Computed values

compound & system & functional & remark & bond order (Wiberg) of the Si–O linkage to the departing fragment & intrinsic atomic orbital (IAO) charge on the Si center [e] & net atomic charge of the leaving O from IAO population analysis [e] \\
\hline
third intermediate in the aqueous cleavage of the Si-O bond of SiF3-OGa(OH)2(H2O) (a cluster model of a silicate of Ga) by HF with H3O⁺ & 3 further explicit waters, etchant at 1 mol/L, its parts already together, associative path; at this point: adduct & ωB97M-V/SMD//B3LYP-D4 & - & 0.44 & 1.97 & -0.81 \\
third intermediate in the aqueous cleavage of the Si-O bond of SiF3-OSi(OSiH3)3 (a cluster model of SiO2) by water (helped by H3PO4) & 3 further explicit waters, etchant at 1 mol/L, associative path; at this point: adduct & ωB97M-V/SMD//B3LYP-D4 & a structure keeps a stray imaginary mode & 0.41 & 2.02 & -0.86 \\
third transition state in the aqueous cleavage of the Si-O bond of SiF3-OTi(OH)3 (a cluster model of a silicate of Ti) by H3PO4 & 3 further explicit waters, etchant at 1 mol/L, associative path; at this point: Si-O breaks & ωB97M-V/SMD//B3LYP-D4 & the vibrations don't confirm a saddle & 0.13 & 2.11 & -0.74 \\
wet-etch intermediate for aqueous H$_{2}$SO$_{4}$-aided hydrolytic cleavage of the Si-O bond in Si(OSiH$_{3}$)$_{3}$-OH, a cluster model of SiO$_{2}$ & 3 further explicit waters, etchant at 1 mol/L, its parts already together, associative path; at this point: adduct & ωB97M-V/SMD//B3LYP-D4 & - & 0.39 & 1.89 & -0.69 \\